Simulation summary

Task: estimate the DFT (PBE) result for GeSi6C7 [I-4m2, No. 119] (-2% biaxial strain in the (100) plane).
Answer: unit cell dimension c 30.24 Å, ρ 3.722 g cm⁻³, mean nearest-neighbour distance 1.875 Å, shortest Ge nearest-neighbour distance 1.937 Å, longest Ge bond length in the first coordination shell 1.952 Å and εzz (z normal to the (100) plane) 0.664 %